paraelectric CsH$_2$PO$_4$
functional: r²SCAN+rVV10
density ρ: 3.42 g/cm^3
formation energy with respect to competing phases: -10 meV per atom
atomization energy per atom: 4.55 eV per atom
expt.: density = 3.304 g/cm³ (298 K)

AgVF7 (space group P21)
functional: r²SCAN+U
maximum local moment m$_{max}$: 0.38 Bohr magnetons
magnetisation μ$_{0M}$: 0.02 T
unsigned degree of spin polarisation at E$_F$: 9 %
energetic preference for ferromagnetism over the lowest-lying alternative ordering: -40 meV per magnetic atom

Hf$_2$GeO$_6$ (space group C2/c)
functional: DFT (PBE)
density ρ: 8.76 g/cm^3
formation energy with respect to competing phases: 76 meV per atom
atomization energy per atom: 6.69 eV per atom

Mn$_2$RuPt$_9$ (space group P$\bar{3}$m1)
functional: DFT (r2SCAN)
net magnetization: 1.1 μB/atom

Cs$_6$Cu$_4$O$_9$ (space group Cm)
functional: DFT (r2SCAN)
maximum local moment m$_{max}$: 0.50 Bohr magnetons
magnetisation μ$_{0M}$: 0.00 T
energetic preference for ferromagnetism over the lowest-lying alternative ordering: -1 meV per magnetic atom

CsFe$_2$P$_2$ (space group I4/mmm)
functional: r²SCAN+rVV10
net magnetization: 0.0 μB/atom

Sr12Ni2Sn3 (space group I4/mmm)
functional: DFT (r2SCAN)
E$_{form}$: -0.3 eV per atom

CsScSb$_2$ (space group P$\bar{6}$m2)
functional: DFT (r2SCAN)
net magnetization: 0.0 μB/atom

CrN2 (space group P63/mmc)
functional: DFT (PBE)
shear modulus of elasticity: 234.1 GPa
E: 564 GPa

Mn$_2$Ge (space group P6$_3$/mmc)
functional: DFT (r2SCAN)
energetic preference for ferromagnetism over the lowest-lying alternative ordering: -58 meV per magnetic atom

Li2HgSc2Te5 (space group R3m)
functional: r²SCAN+rVV10
net magnetization: 0.0 μB/atom

Co$_3$Zn (space group P6$_3$/mmc)
functional: DFT (r2SCAN)
calculated energy band gap: 0.0 eV